We ran PET-OMat-S+D3(BJ) (machine-learned potential) on an atomically thin sheet of PtSnTiSe6 (Cm, monoclinic) (2 layers) and found that its cleavage energy is 0.50 J/m2. When an atomically thin sheet of Sb2STe2 (R3m, rhombohedral) (2 layers) is calculated with DFT (LDA) (remark: doubtful), the electron affinity is 4.17 eV. When a neutral Ir vacancy in PdIrGe (P4/nmm, tetragonal) (24-atom cell, from the pure elements) is calculated with RPBE (remark: doubtful: it includes the strain energy of another functional's geometry), the formation energy is 0.24 eV. When a neutral S vacancy in a sheet of WS2 (36-atom cell) is calculated with DFT-PBEsol, the ionization potential is 5.77 eV. When a neutral O vacancy in Pd2KO3 (R-3m, rhombohedral) (24-atom cell, from the pure elements) is calculated with MACE-MPA-0 (machine-learned potential), the formation energy is 2.61 eV. We ran DFT-PBEsol on Th3FePt2Pb3 (P-6) and found that its volume is 22.9 Å³/atom. We ran r2SCAN+rVV10 on the (10-10) surface of Ge3Si (P63mc) (10.4 Å film, hydrogen-capped) and found that its electron affinity is 3.61 eV. We ran DFT-PBEsol on the (001) face of ordered K0.8Na0.2Cl (I4/m, tetragonal) (12.3 Å film) and found that its mean distance to the nearest neighbour is 2.949 Å, its distance between the film's outermost nuclei is 9.255 Å and its shortest distance between two atoms is 2.842 Å.